First-principles data

crystal & system & functional & remark & ionization potential (IP) [eV] \\
\hline
PbSnS$_2$ & free-standing 2D crystal, in-plane strain: -0.75%, biaxial & WC & doubtful & 4.75 \\
As2Se3 & sheet & HSE06@PBE & - & 5.61 \\